Q: What does r2SCAN meta-GGA give for Ca4MgIn (C2/m) (remark: metallic, and in good metals electrons carry most of the heat)?
A: The B/G is 1.49, the longitudinal acoustic velocity is 4.41 km s⁻¹, the vt is 2.62 km s⁻¹, the average sound velocity is 2.91 km s⁻¹, the Debye characteristic temperature is 267 K and the κph,min is 0.51 W/(m K).

Q: What does r2SCAN meta-GGA give for CuMg₃O₄ (Pm3̄m)?
A: The magnitude of CQ(Mg) is 0.636 MHz and the maximum magnesium nuclear quadrupole resonance (NQR) frequency is 0.189 MHz.